r2SCAN predicts that a (110)-oriented tetragonal CaMgAu$_{2}$ surface (space group P4/mmm) (9.7 Å film) (remark: doubtful) has a D(E) averaged from about 0.2 eV below to about 0.2 eV above E$_{F}$ of 0.338 states/eV per atom.
OFR2 predicts that tetragonal Sc$_{2}$As (space group P4/nmm) has a D(E) averaged from about 0.2 eV below to about 0.2 eV above E$_{F}$ of 0.781 states/eV per atom.
r2SCAN+SOC gives tetragonal Mg$_{3}$Zn$_{2}$Sn (space group P4/mmm) a D(E) averaged from about 0.2 eV below to about 0.2 eV above E$_{F}$ of 0.354 states/eV per atom.
PBEsol gives a (010)-oriented monoclinic Sn$_{5}$BiSe$_{6}$ surface (space group C2/m) (18.6 Å film) a D(E) averaged from about 0.2 eV below to about 0.2 eV above E$_{F}$ of 0.273 states/eV per atom.
optPBE-vdW predicts that a (0001)-oriented hexagonal InSn$_{3}$ surface (space group P6$_{3}$/mmc) (10.9 Å film) (remark: doubtful) has a D(E) averaged from about 0.2 eV below to about 0.2 eV above E$_{F}$ of 0.496 states/eV per atom.
PBEsol gives a (010)-oriented monoclinic Zr$_{2}$TiC$_{2}$ surface (space group C2/m) (4.7 Å film) a D(E) averaged from about 0.2 eV below to about 0.2 eV above E$_{F}$ of 0.721 states/eV per atom.
PBEsol gives a (11-20) thin film of BaPdAgZn (about 9 Å thick, with Au for the outermost Ag) a D(E) averaged from about 0.2 eV below to about 0.2 eV above E$_{F}$ of 0.375 states/eV per atom.
PBEsol gives a (111)-oriented cubic Ca$_{6}$Mg$_{2}$N surface (space group Fm-3m) (5.9 Å film) a D(E) averaged from about 0.2 eV below to about 0.2 eV above E$_{F}$ of 1.052 states/eV per atom.